DFT results

r²SCAN gives monoclinic Ho2Si4CN6 (P21/c) an effective electron mass at 13° to the a direction of 1.0 m_0, an electron effective mass along the b axis of 2.0 m_0 and an electron mass 13° off the ab-plane normal of 3.2 m_0. r²SCAN gives half-Heusler TbNiSb (F-43m) a B/G of 1.61, a longitudinal speed of sound of 4.52 km s⁻¹, a shear sound velocity of 2.63 km s⁻¹, an average acoustic velocity of 2.92 km s⁻¹, a Debye characteristic temperature of 314 K and a κ_min of 0.71 W/(m·K). r2SCAN+rVV10 predicts that triclinic C8H6Br4 (P-1) has a bulk modulus B0 of 11 GPa. r2SCAN+rVV10 predicts that orthorhombic SrCuCmSe3 (Cmcm) has an electron effective mass mn* (density of states) of 0.78 m_0, a 300 K effective density of conduction-band states NC of 1.7e+19 cm⁻³, a CB1–CB2 separation within the CBM spin channel of 0.30 eV, a mh* of 1.2 m_0, a hole DOS effective mass of 1.6 m_0 and an effective density of states at the valence band edge at 300 K of 5.3e+19 cm⁻³. r2SCAN+rVV10 gives orthorhombic intermetallic Sr5In2Bi6 (Pbam) an EF-referenced center of mass of the occupied Bi 6p partial DOS of -1.78 eV. r2SCAN+U+rVV10 predicts that KTl2CrBr6 (R-3) has an absolute value of the spin moment μS at the Cr site (SOC included) of 2.89 Bohr magnetons and a total spin magnetization with SOC of 3.00 μB per formula unit. r²SCAN predicts that hexagonal scandium copper germanide (Sc3Cu4Ge2) (P-62m) has an unscreened plasma frequency of 3.98 eV, a vF,rms of 4.62 ×10⁵ m/s, a ρ·λ of 14.8 ×10⁻¹⁶ Ω m², a lowest free-carrier plasma energy of 3.49 eV, a Drude plasma energy (maximum over directions) of 4.80 eV and a ρ × λ (best axis) of 9.59 ×10⁻¹⁶ Ω m². HSE06 gives Au5Sn4Sb (R-3m) a calculated Eg^SOC of 0.00 eV.